Calculated properties

| formula | space group | case | method | remark | result |
|---|---|---|---|---|---|
| wurtzite InN | - | argon at an interstitial site | r2SCAN | - | dNN(Ar–In) at q = 0 2.52 Å |
| near-interfacial oxygen vacancy in the HfO₂/GaAs(110) system | - | 0.0 Å from interface 1 toward the GaAs bulk, top (110) GaAs/HfO₂ boundary, bonds to 1 Ga + 1 Hf | HISS | one site in one model; shallow levels aren't counted | energetically favoured charge state with EF at the top of the GaAs valence band 2 e; charge state with the lowest formation energy for EF at the CBM of GaAs -2 e |
| Ru4 on F-terminated α-Al₂O₃(0001) (bridging F density 15.3 nm⁻²) | - | adsorbed without reacting with the surface | rev-vdW-DF2 | the same calculation in r2SCAN+rVV10 missed its lab check; its magnetic state differs between methods | ΔE(upright or heaped − flat-lying) -0.05 eV |
| single nickel atom on the (100) face of niobium | - | - | RPBE | the same calculation in r2SCAN+rVV10 missed its lab check on metal adatoms | energy change on adsorbing an isolated atom on the surface (negative if bound) -4.530 eV |
| single Nb adatom on a free monolayer of MoS2, with one top S in 16 missing | - | adsorbed without reacting with the surface | r2SCAN+rVV10 | this method missed its lab check | adsorption energy relative to the isolated gas-phase atom (positive = exothermic) 5.54 eV |
| interstitial H in amorphous In-Sn-Zn oxide (In:Sn:Zn = 1:1:1) | - | - | HSE06 (relaxed in HSE06) | a learned potential made the glass; not checked against measurements; leaves out levels buried in the valence band; some of its traps are shallow in r2SCAN, and may ionise in a larger cell | standard deviation of the filled Kohn-Sham defect-level position over sites, q = -1, as OH beside two trapped electrons 0.31 eV |
| HCOO adsorbed on Mo(110) precovered with 1.1 PhMe per nm² | - | simulation cell of 1.75 nm² in the surface plane | rev-vdW-DF2 | this method missed its lab check on clean surfaces; the clean surface's cell may differ in width | E_ads − E_ads(clean surface), positive if weaker -0.05 eV |
| amorphous SiO2 of ordinary density, built by bond switching | - | reaction Si-O + H2 → Si-H + H-O of one molecule with one Si-O bond, at one 1.64 Å bond picked for a low product, with the attacked Si bonded to 4 O, and the leaving O to 2 Si at an angle of 143° to the bond | r2SCAN+rVV10 | not checked against measurements; the glass is a bond-switching model | reactant complex energy with respect to the isolated molecule and the empty glass -0.12 eV |
| 3C-SiC | F-43m | Sc on Si's site, 3C polytype, charge 0, spin 1/2, about C3v symmetry, nucleus: C with 4 Si at 1.88 to 1.89 Å, 2.82 Å from the atom with the most spin, mean of 3 alike | HSE06 | - | A(¹³C) principal value (smallest in magnitude) 5.26 MHz; intermediate-magnitude principal value of the ¹³C hyperfine tensor 5.54 MHz; A(¹³C) principal value (largest in magnitude) 25.4 MHz; core polarisation term of the ¹³C isotropic HFCC -7.15 MHz |
| HfZrO₄ | Pc, #7 | complex of gallium on the hafnium site and an oxygen vacancy defect, O site, CN = 2 Hf + 1 Zr, ⟨d⟩ = 2.11 Å, M = 0 μB (q = -1) and 1 μB (q = -2) | r2SCAN | the host also self-traps holes; such values missed their lab check | luminescence band width at 0 K for capture of a hole by the defect with charge -2 0.43 eV |
| CHC on Si-precovered (11.7 nm⁻²), Si-terminated NbSi₂(101̄2) | - | simulation cell of 1.53 nm² in the surface plane | rev-vdW-DF2 | the surface itself rearranges; the layer has a lower arrangement that the search missed | net atoms-in-molecules (AIM) charge of the adsorbate -2.89 e; adsorption-induced work function change -0.11 eV; largest harmonic frequency of the adsorbed species 2918 cm-1 |
| α-Ga₂O₃ | - | rhodium on the gallium site, best-case growth conditions for incorporation, μ_Rh = 0 eV and μ_Ga = -2.83 eV with the elemental standard states as zero | r2SCAN with HSE06 band edges | not checked against measurements | ΔEf(q = +3) with the Fermi energy at the VBM -3.30 eV; ΔEf(q = +2) with the Fermi energy at the VBM -2.65 eV; ΔEf(q = +1) with the Fermi energy at the VBM -1.55 eV; ΔEf(q = 0) with the Fermi energy at the VBM 0.37 eV; ΔEf(q = -1) with the Fermi energy at the VBM 5.40 eV; formation energy with the Fermi level at midgap 0.37 eV |
| aniline adsorbed on AlN(0001), with three F for every four top Al atoms | - | coverage 1.00 per nm², intact | HSE06-D3//r2SCAN+rVV10 | not checked against measurements; the slab has an unscreened polarization field; a bond of the surface opens | adsorption energy E_ads (negative = exothermic) -3.73 eV |
| amorphous In-Ga-Zn oxide (In:Ga:Zn = 1:2:1) | - | O atom (neighbours Ga at 1.80 Å (which has 4 O), Zn at 1.89 Å (4 O), In at 2.05 Å (5 O)), defect-free, quenched sample 5, rearranged to a lower form, 1 eV broadening, energy scale calibrated to ZnO's measured peak | r2SCAN with half a core hole | not checked against measurements; a learned potential made the glass | σ_peak (O K-edge absorption, 1st of 4 peaks) 0.85 Mb; X-ray absorption cross-section σ at the 2nd of 4 O K-edge peaks 0.84 Mb; oxygen K-edge X-ray absorption cross section at peak 3 of 4 0.95 Mb; O K-edge absorption cross section at the 4th of 4 peaks 0.87 Mb |
| cubic Sc₂O₃ | - | complex of fluorine on the oxygen site and a scandium vacancy defect, charge -2, on the Sc site with 6 O at 2.12 Å, atom: O with 3 Sc at 1.97 to 2.08 Å, 2.4 Å from the defect | PBEsol ΔSCF on r2SCAN geometries | such values missed their lab check | O 1s core-level shift relative to the perfect crystal -1.14 eV |
| second transition state in the aqueous oxidation of the Si-Si bond of SiF3-SiH2PH2 (a cluster model of phosphorus-doped silicon) by HO2⁻ | - | 3 further explicit waters, etchant at 1 mol/L, multistep oxidation; at this point: 2 Si-O bonds form, Si-Si breaks, O-O breaks and H transfer | ωB97M-V/SMD//B3LYP-D4 | - | Wiberg index of the scissile Si–Si bond to the leaving group 0.65; charge of the central Si in Knizia's intrinsic atomic orbital scheme 1.75 e; partial charge on the leaving silicon from intrinsic atomic orbital analysis 0.29 e |
| AlP (F-43m) with a substitutional zinc concentration of 1.5×10²¹ cm⁻³ (6.25% of the aluminum sublattice) | - | periodically repeated neutral dopants, lattice constants fixed at the undoped r2SCAN values, no SOC | LAK on r2SCAN geometries | the same calculation in HSE06 missed its lab check; the mass is rough, as the band is strongly mixed | optical effective mass of holes m*_opt 0.697 m_e; bare plasma energy 1.73 eV |
| ScAl7N8 | Cm | Pt on Al's site, an ordered alloy, on the 2a site with 4 N neighbours at a mean 1.91 Å, in the growth that favours it most, with chemical potentials relative to the elements of -0.39 eV for Pt and -2.23 eV for Al | r2SCAN with HSE06 band edges | the host itself is unstable; the chemical potentials are unsure; not checked against measurements | ΔEf(q = +2) with the Fermi energy at the VBM 2.33 eV; ΔEf(q = +1) with the Fermi energy at the VBM 3.40 eV; ΔEf(q = 0) with the Fermi energy at the VBM 5.32 eV; ΔEf(q = -1) with the Fermi energy at the VBM 8.16 eV; ΔEf(q = -2) with the Fermi energy at the VBM 11.55 eV; formation energy with the Fermi level at midgap 5.32 eV |
| amorphous In-Ga-O with In:Ga = 1:5 | - | O vacancy holding one H (charge 0; as H on metal; the missing O was bonded to 1 In and 2 Ga; nearest metals Ga at 1.7 Å, In at 1.9 Å, Ga at 2.3 Å, Ga at 3.3 Å and In at 3.4 Å) | r2SCAN | not checked against measurements; a learned potential made the glass; this form is never the stable one in HSE06 | overall ESR hyperfine broadening from In, Ga and H nuclei (standard deviation σ) 124.9 mT; standard deviation σ of the entire In, Ga and H hyperfine pattern in ESR after removing the nucleus with the largest contribution 40.7 mT; participation ratio (PR) of the spin density as a fraction of a roughly 180-atom cell 0.030 |
| gas-phase dissociative ionization e⁻ + CoCp(chd) → Co(chd) + Cp⁺ + 2 e⁻ | - | chd: 1,3-cyclohexadiene | ωB97M-V//ωB97X-D3(BJ) | not checked against measurements; the double hybrid and the other functionals disagree; a ground state's spin is unsure | reaction threshold energy from thermochemistry at 0 K 12.51 eV |
| crystalline InGaZnO₄ (R3m) at a substitutional Mn doping level of 1.4×10²¹/cm³ (In-site fraction 11.1%) | - | crystalline, Ga and Zn in distinct layers, ordered neutral dopants, lattice constants fixed at pristine r2SCAN values, SOC neglected | HSE06 on r2SCAN geometries | not checked against measurements | ratio of doped to pristine conduction band velocity where EF would lie with one electron per dopant, corrected for the array's zone folding 0.97; fraction of spectral weight remaining in the unfolded conduction band at the one-electron-per-dopant filling level 96 %; projection of the conduction band onto Mn atoms at the Fermi energy for one electron per dopant atom 1.8 %; replaced-atom character of the undoped conduction band at the energy corresponding to a filling of one electron per dopant 2.9 % |
| (0001)-oriented wurtzite-phase ZnO, surface-hydroxylated to 5.6 bridging OH groups/nm² | - | N atom (bonded to 2 H and N, and to Zn of the surface; donating an H bond to O; one of 2 alike) of intact adsorbed N2H4, adsorbate coverage of 0.92 per nm² | r2SCAN ΔSCF on r2SCAN+rVV10 geometries | the slab has an unscreened polarization field; the slab's own field lowers the top's lines by roughly 0.2 eV against the substrate's; a bond of the surface opens | N 1s BE (vs. E_vac of the adsorbate-free surface, one-point calibration to experiment) 404.19 eV |
| a shorted capacitor of wurtzite ZnO (0001) between Ni(111) electrodes | - | 8 cation planes thick, fcc Ni strained to fit the film, abrupt single-domain model | r2SCAN+rVV10 | not checked against measurements; a band edge is near the Fermi level in r2SCAN+rVV10, so carriers may spill into the film | polarization along the film normal for the mid-film geometry at zero electric field, with respect to the layered hexagonal structure 87.4 μC cm⁻²; electric displacement field (D) at the film midplane 89.4 μC cm⁻² |
| amorphous ZrO₂ film on amorphous Al₂O₃ | - | O atom (bonded to 1 Al at 1.76 Å and 2 Zr at 2.00 to 2.39 Å; 2.1 Å from the defect's centre; 0.4 Å into the amorphous ZrO2 from the interface) at an O vacancy (charge +1; spin moment 1 μB; 0.5 Å into the amorphous Al2O3 from the interface) in a stack | r2SCAN ΔSCF on HSE06 geometries | atoms' shifts narrowly missed their lab check; one small model of the interface; the mean of any spin-split line | ΔEB(O 1s) referenced to the average line position inside the a-ZrO₂ layer without the defect 0.84 eV |
| amorphous Ga-Zn oxide (Ga:Zn = 1:2) | - | Zn atom (with a share of the trapped electrons; neighbours O at 1.97, 2.00 and 2.03 Å; nearest metal Ga at 2.37 Å; 2.61 Å from the defect) at interstitial H (charge -1; as a hydroxyl; nearest metals Zn at 2.4 Å, Zn at 2.5 Å, Zn at 2.6 Å, Zn at 2.6 Å and Ga at 3.2 Å) | HSE06 on r2SCAN geometries | such values missed their lab check; a learned potential made the glass; metals trap two of the electrons, and in HSE06 such forms are almost never as stable as charge +1; includes a lasting rearrangement of the glass | nuclear quadrupole coupling constant C_Q of ⁶⁷Zn 16.3 MHz; EFG asymmetry parameter η 0.69 |
| (001) silicon with ZrO₂ over an interlayer of SiO₂ | - | Si atom (bonded to 1 H at 1.58 Å and 3 Si at 2.35 to 2.39 Å; bonded to the added H; 1.9 Å into the Si from the Si/SiO2 interface at the channel's upper face) at interstitial H (charge +1; 0.9 Å into the Si from the Si/SiO2 interface at the channel's upper face) in a stack | HSE06 ΔSCF | atoms' shifts narrowly missed their lab check; one small model of the interface; the frozen core made Si's shifts 12% too large in test molecules | Si 2p binding energy shift with respect to the same atom without the defect 1.22 eV |
| gaseous Rh(allyl)(CO) | - | name: (allyl)(carbonyl)rhodium | binary-encounter-Bethe (BEB) theory on G0W0 levels//ωB97X-D3(BJ) | not checked against measurements | maximum of the total ionization cross section σ_ion(E) for electron collisions 18.9 Å²; electron energy at the peak of the ionisation cross section 75 eV |
| vacuum-separated ZrO₂ (101) slab containing 5 cation planes and constructed from the tetragonal structure (space group P42/nmc) | - | Miller indices referred to a 3.6 × 3.6 × 5.2 Å cell, NH substituted for O, 4 per 45 Å² surface cell on each side | r2SCAN+rVV10 | not checked against measurements; sensitive to the arrangement of H | mean bond distance from O to its 4 nearest-neighbor cations at the surface where the vacuum level is higher 2.20 Å; average Bader charge of 4-fold cation-coordinated oxygen at the higher-vacuum-level surface -1.36 e |
| GaN(11̄00) with an overlayer of SiO₂ | - | O atom (bonded to 1 Si at 1.58 Å and 1 Ga at 1.79 Å with an angle of 124°; 4.6 Å from the defect's centre; 0.6 Å into the amorphous SiO2 from the interface) at an O vacancy (charge 0; 1.4 Å into the amorphous SiO2 from the interface) in a stack | PBEsol ΔSCF on HSE06 geometries | atoms' shifts narrowly missed their lab check; one small model of the interface | ΔEB(O 1s) referenced to the average line position inside the a-SiO₂ layer without the defect -1.76 eV; initial-state O 1s CLS vs. the mean line of the defect-free a-SiO₂ interior -0.77 eV; final-state contribution to the O 1s core-level shift relative to the mean line inside defect-free amorphous SiO₂ -0.99 eV |
| the aqueous cleavage of the Zr-O bond of Zr(OH)F2-OZr(OH)3 (a cluster model of ZrO2) by HCl | - | 3 further explicit waters, etchant at 1 mol/L, its parts already together, a path on which the metal first binds the new group | ωB97M-V/SMD//B3LYP-D4 | this method missed its lab check; the metal has fewer neighbors than in many solids, so may react far more easily than its film; the metal may hold too few waters; ωB97M-V's barriers on metals are below measured ones; forms with a further bridge, which can be much lower, were left out | gas-phase ΔEel part of the activation Gibbs energy at 25 °C 63.8 kJ/mol; ΔΔG‡_solv (continuum model, 25 °C) -4.7 kJ/mol; ZPE part of the Gibbs barrier (25 °C) -5.5 kJ/mol; thermal enthalpy contribution to ΔG‡ at 25 °C 0.5 kJ/mol; entropic contribution (−TΔS‡) to the Gibbs free energy of activation at 25 °C -1.8 kJ/mol |
| the bcc Mo(001) / Cu-terminated θ-CuAl2(001) junction | - | listed from the bottom up, matched at 4:1 surface cells, strained by up to 2.5%, each crystal's close-packed rows turned from the last one's by 45° | RPBE | the same calculation in r2SCAN missed its lab check; an idealized interface; the two crystals' first layers interlock; a layer is distorted or partly rebuilt; a lower structure may exist | work of adhesion between the lower Mo and the upper CuAl₂ 4.11 J m-2 |
| zincblende ZnS with 41.7% Cd cation substitution | - | 0 GPa, Zn₂₈Cd₂₀S₄₈ quasirandom supercell, single configuration | LDA | not checked against measurements | a-axis length 5.484 Å |